Simulation summary

DFT-r2SCAN gives the (1 -1 1) surface plane of Zr6RuO in #2 a surface energy per unit area of 1.76 J/m^2. r2SCAN+rVV10 predicts that BeSiAs2 in P-4m2 has a modulus of rigidity (G) of 65 GPa and a Young's modulus of 155 GPa.